Task: estimate the r²SCAN with HSE06 band edges result for S at the N position (S_N) in Be2N3P [No. 36] (8b (0.16, 0.17, 0.38)).
Answer: ZPL (h⁺ capture at q = 0) 5.08 eV, E_rel (h⁺ capture at q = 0) 1.80 eV, mean phonon energy of the q → q + 1 hole-capture transition with q = 0 82 meV, lower limit on the Huang–Rhys factor for hole capture by a center of charge 0 22.0, classical activation energy for non-radiative capture of a hole by the defect with charge 0 1.50 eV and PL band maximum ħω_max for radiative capture of a VBM hole in charge state 0 3.29 eV

Task: estimate the r2SCAN result for a self-trapped electron polaron in MoO12Y6 [No. 148].
Answer: E_ST 0.79 eV, energy level below the conduction band minimum 1.68 eV and distortion energy E_dist 0.89 eV

Task: estimate the r2SCAN result for the AuIn4Rh (001) surface [No. 123] (terminated by a half layer of Au, with 2 In beneath).
Answer: surface energy per unit area 0.9 J/m^2

Task: estimate the HSE06 result for the vacancy-H pair (v_Si–H_i) in O4SiZr [No. 141].
Answer: metastable (-1/-2) thermodynamic transition level above the valence band edge 2.27 eV, metastable (-1/-2) thermodynamic transition level below the conduction band edge 4.18 eV, metastable (-2/-3) thermodynamic transition level above the valence band edge 2.40 eV and metastable (-2/-3) thermodynamic transition level below the conduction band edge 4.05 eV

Q: What does r²SCAN+rVV10 with HSE06 band edges give for Li at the Cu position (Li_Cu) in C2CuN3 [No. 63] (remark: Its formation energy is below zero at every Fermi level, so either the crystal takes up this defect in bulk, or a competing phase that would limit it isn't listed)?
A: The no-phonon line energy for electron trapping by the defect in charge state +1 is 3.03 eV, the reorganization energy for electron capture by the q = +1 defect is 0.45 eV, the average vibrational quantum for electron capture by a centre of charge +1 is 81 meV, the classical electron capture barrier ΔE_b (initial charge +1) is 3.75 eV, the luminescence band maximum for radiative capture of an electron by the defect with charge +1 is 2.59 eV and the full width at half maximum of the emission band at 300 K for electron capture at charge +1 is 0.47 eV.

Q: What does r2SCAN give for the ordered Hg0.2Cd0.8O (110) surface [No. 87] (terminated by a half layer of HgO, with CdO beneath)?
A: The surface energy per unit area is 1.0 J/m^2.

Task: estimate the r²SCAN with HSE06 band edges result for B at the Si position (B_Si) in hexagonal Al4C4Si (remark: further charges may be stable).
Answer: (0/-1) thermodynamic transition level above the valence band edge 0.47 eV and (0/-1) thermodynamic transition level below the conduction band edge 1.46 eV

Task: estimate the r2SCAN result for the Ca3Cu2P4Zn2 (0001) surface [No. 164] (Zn-terminated, with P beneath).
Answer: mean tensile surface stress (τ_11 + τ_22)/2 0.8 N/m

Task: estimate the r2SCAN result for a random solid solution of Nb1.5Ti1.5Se4 [No. 176].
Answer: heat of mixing 22.1 meV per atom, symmetric Margules parameter W 0.206 eV per shared site, net magnetic spin moment μ_spin 0.04 Bohr magnetons per atom, crystal density 5.70 g/cm^3 and unit-cell volume increase over the Vegard value 0.1 %

Q: What does r²SCAN+U give for the (001) surface of MgAlCrO4 [Imma] (ending in half a plane of Al2O4 over Mg)?
A: The Δz of surface Al (positive away from the slab center) is -0.35 Å.

Q: What does r²SCAN with HSE06 band edges give for Co at the Li position (Co_Li) in ferroelectric LiNbO3 (remark: further charges may be stable)?
A: The full width at half maximum of the emission band at 300 K for electron capture at charge +3 is 0.58 eV.

Q: What does r2SCAN give for a neutral missing Mo atom (v_Mo) in B3Mo3Rh [No. 63] (8f site at (0, 0.29, 0.11), Mo-rich conditions)?
A: The energy of formation with atoms fixed at their unrelaxed positions is 2.94 eV and the change in total magnetization is 0.0 μB.

Task: estimate the HSE06 result for Ge on Er's site in Er2Ge2O7 [P41212] (remark: 4f levels left out).
Answer: (+1/-1) thermodynamic transition level above the valence band edge 3.38 eV and (+1/-1) thermodynamic transition level below the conduction band edge 2.39 eV

Q: What does HSE06 give for Si at the vanadium position (Si_V) in AlO4V [No. 12]?
A: The (0/-1) thermodynamic transition level above the valence band edge is 1.53 eV and the (0/-1) thermodynamic transition level below the conduction band edge is 2.34 eV.

Task: estimate the r²SCAN+U result for the Br4FeLi2 (110) surface [No. 65] (terminated by a half layer of Li, with 2 Br beneath).
Answer: site-projected magnetic moment of the outermost Fe atoms 3.65 μB

Q: What does r²SCAN+rVV10 give for the MoN2O8 (001) surface [No. 14] (O-terminated, with N beneath, from the bulk band edges)?
A: The ionisation energy is 8.6 eV.